{"formula": "PbZnSSe", "sg": "P63mc", "case": "(10-10) surface, 10.2 Å film", "xc": "SCAN", "CBM depth below vacuum [eV]": 4.1}
{"formula": "Mo2ReS5Se", "sg": "#8", "xc": "PBE+D3(BJ)", "average layer spacing d_avg [Å]": 6.090}
{"formula": "CNTi2(10-10)", "sg": "#166", "case": "3.5 Å thick", "xc": "DFT-r2SCAN", "mean density of states in a window of roughly ±0.2 eV centred on E_F [states/eV per atom]": 0.325}
{"formula": "Al2InP3(11-20)", "sg": "#156", "case": "6.0 Å thick", "xc": "DFT-r2SCAN", "CBM depth below vacuum [eV]": 4.8}
{"formula": "Al2AsB2N2P", "sg": "#187", "case": "Se on the P site, 1 of 4 replaced", "xc": "PBE+D3(BJ)", "a-axis length [Å]": 3.216, "cell length c [Å]": 12.84, "average nearest-neighbor distance at the 3-coordinate dopant site [Å]": 1.931, "atomic volume change ΔΩ/Ω_0 [%]": -0.584}
{"formula": "HfTiCSi", "sg": "Pm", "xc": "r²SCAN+SOC", "mean density of states in a window of roughly ±0.4 eV centred on E_F [states/eV per atom]": 0.380}
{"formula": "In2Pt", "sg": "#225", "case": "Sb on the In site, 1 of 16 replaced", "xc": "DFT-PBE", "mean density of states in a window of roughly ±0.4 eV centred on E_F [states/eV per atom]": 0.428}
{"formula": "Si5Sn", "sg": "#164", "case": "In on the Si site (site 4 of 5), 1 of 30 replaced", "xc": "PW91", "remark": "doubtful: it includes the strain energy of another functional's geometry", "energy of substitution [eV]": 0.8}